Simulation summary

With LAK on r2SCAN geometries, we obtain for an O atom (bonded to 1 In, 1 Ga and 2 Zn; 3.23 Å from the defect) at interstitial H (charge +1; as a hydroxyl; nearest metals In at 2.4 Å, In at 2.6 Å, Zn at 2.8 Å, Zn at 2.8 Å and Ga at 2.8 Å) in amorphous InGaZnO4 (cooled at 270 K/ps) (remark: such values missed their lab check; a learned potential made the glass) a ¹⁷O QCC (C_Q) of -2.49 MHz.